When CsScGeCl6 [F-43m, no. 216] is calculated with the Bethe-Salpeter equation (on r²SCAN's bands), the lowest singlet exciton binding energy from the Bethe–Salpeter equation is 0.531 eV and the exciton singlet–triplet splitting is 388.1 meV.

When Ag3CuS2 [Pmmn, no. 59] is calculated with DFT-r2SCAN, the E_form is -0.13 eV atom⁻¹.

When HfNbSi [Pnma] is calculated with linear response in r²SCAN, the electron-phonon mass enhancement parameter λ at the r2SCAN level is 0.32.

We ran DFT-r2SCAN on KHCO2 [Imm2, no. 44] and found that its calculated energy gap is 5.41 eV.